DFT results

[r2SCAN+rVV10, against HSE06's band edges] HgCd3S4 [P-43m], Ag on Cd's site: donor energy level below the bottom of the conduction band = 1.63 eV, acceptor level above the VBM = 0.65 eV, deepest defect energy level (above the VBM or below the CBM, whichever is closer) = 0.65 eV, defect-related photoluminescence (PL) peak energy = 0.79 eV, classical capture barrier height in the configuration coordinate diagram = 0.71 eV
[r2SCAN+rVV10] cubic Bi4GaIn3(100) [P-43m]: electron work function = 4.23 eV
[r2SCAN+rVV10] cubic AuCo2Te4 [Fd-3m]: V/N = 22.9 A^3/atom
[DFT (r2SCAN)] aluminate sodalite WAl6Sr4O16 [I-43m]: shear modulus of elasticity = 45 GPa, E-modulus = 116 GPa
[DFT (r2SCAN)] monoclinic Ta3Dy2Ge4 [P21/c] (remark: 4f moments left out): magnetic moment = 0.00 Bohr magnetons per atom
[r2SCAN+rVV10] monoclinic Zn5Ag5Mg2 [C2/m]: density ρ = 8.01 g/cm3, formation energy ΔEcp relative to the most competing phases = 30 meV per atom, cohesion energy = 2.40 eV per atom, density of states at the Fermi energy = 0.23 per eV per atom
[band alignment in G0W0 (on r2SCAN's bands)] hexagonal NbLa3O4Br6(10-10) [P63/m]: IP (G0W0) = 9.27 eV, E_vac − E_CBM (G0W0, most stable face) = 4.80 eV
[hybrid DFT (HSE06)] monoclinic Ge4Te3Se [P2/c]: computed minimum direct energy gap = 0.67 eV
[r2SCAN+rVV10] IrTa9S20 [P-1]: magnetic moment = 0.00 Bohr magnetons per atom
[DFT (r2SCAN)] Mn2FeAl [Imm2]: shear modulus of elasticity = 77 GPa, E-modulus = 186 GPa
[the study of doping limits (r2SCAN, against HSE06's band edges)] orthorhombic Ga2CaTe4 [Cccm]: n-type doping limit (E_CBM − EF) = -0.18 eV, p-type Fermi level limit above Ev = 0.07 eV
[r2SCAN+rVV10] ZrRuAs [P-62m]: heat of formation = -0.96 eV per atom